Calculated properties

Task: estimate the r2SCAN+U result for rhombohedral NiZnO2 (space group R-3m, No. 166).
Answer: crystal density 6.86 g/cm³ and energy relative to the most stable decomposition products 61 meV per atom

Q: What does r2SCAN give for Ho3VO6 (space group R-3)?
A: The phonon MFP at 50% of cumulative κL at 300 K from the Boltzmann transport equation with r2SCAN is 31.2 nm and the proportion of heat-carrying phonon scattering due to four-phonon interactions in an r2SCAN BTE calculation at 300 K is 2.7 %.